First-principles data

Compound, Symmetry, Case, Functional, Remark, Result
neutral Sc atom interacting with a neutral Hg atom in vacuum, -, "vs. Ecm, classical scattering on the repulsive part of V(r), lowest state found", scalar-relativistic LDA, not checked against measurements, momentum-transfer cross section (at 100 eV) 4.57 Å²; momentum-transfer cross section (at 300 eV) 2.84 Å²; momentum-transfer cross section (at 1000 eV) 1.57 Å²; momentum-transfer cross section (at 3000 eV) 0.836 Å²
"bare, unpassivated NiSi(010) (space group No. 62, Pnma setting, b shortest)", -, "C atom (in C2H5Ga; bonded to 3 H and C) of reacted GaEt3 (split into C2H5Ga (on Ni) and 2 × C2H5 (on Si)), surface coverage 0.89 nm⁻²", r2SCAN+rVV10, "the thin slab distorts; the surface is metastable, as it has a lower form; other products may be lower", bond length C-H 1.09 Å; bond length C-C 1.53 Å; height above the adsorbate-free surface's top heavy atom 3.9 Å
carbon impurity at the Σ5 (210)[001] symmetric tilt boundary in fcc iridium, -, "at interstitial sites, 1.21 atoms nm⁻² of solute", r²SCAN, -, "shortest C-Ir distance 2.04 Å; Bader charge of the C solute -0.63 e; expansion normal to the boundary, relative to the clean one 0.06 Å"
a Si dangling bond (backed by two Si and one O) near the interface of Al2O3/SiO2 on Si(001), -, "0.6 Å into the Si from interface 1, the upper (001) face of Si against SiO2", HISS, one site in one model; the same calculation in HSE06 failed its lab check, effective correlation energy U (charge 0) 1.16 eV
alpha-quartz SiO2, P3221, "N on O's site next to interstitial H, in its lowest form at each charge", r²SCAN, not checked against measurements, lowest principal value of the elastic dipole (positive if it expands the crystal) (charge 0) -0.3 eV; middle principal value of the elastic dipole (positive if it expands the crystal) (charge 0) 0.4 eV; highest principal value of the elastic dipole (positive if it expands the crystal) (charge 0) 3.6 eV
"surface reaction CH₂N_ads → CH₂_ads + N_ads on NiAl(110), Al/Ni termination", -, -, rev-vdW-DF2, not checked against measurements, reaction energy (each species adsorbed separately) 0.69 eV
bare TiN(100) surface, -, "bis(tert-butylimido)bis(dimethylamido)molybdenum adsorbed on a full inhibitor layer of bis(dimethylamino)dimethylsilane (bound by SiMe2(NMe2)2 → SiC4H12N* + C2H6N*; 1.1 per nm²), A = 1.78 nm², P = 10 Pa", transition-state theory on rev-vdW-DF2//r2SCAN+rVV10, not checked against measurements; with estimated vibrations, "log10 of the equilibrium fractional coverage by the intact molecule, ignoring reactions (250 °C) -9.9"
a-MoO₃ with 4.1 OH/nm² (Mo native oxide model), -, "HfI4 adsorbed, A = 1.46 nm², P = 10 Pa", transition-state theory on rev-vdW-DF2//r2SCAN+rVV10, not checked against measurements; includes a rearrangement of the surface; one patch of a glass that a learned potential made, "log10 of the equilibrium fractional coverage by the intact molecule, ignoring reactions (250 °C) -3.5"